Simulation summary

1. L12 PtCu<sub>3</sub>, hafnium replacing copper (Hf<sub>Cu</sub>), 1 of 24 replaced: r²SCAN+SOC (remark: doubtful: it includes the strain energy of another functional's geometry) substitution energy -1.85 eV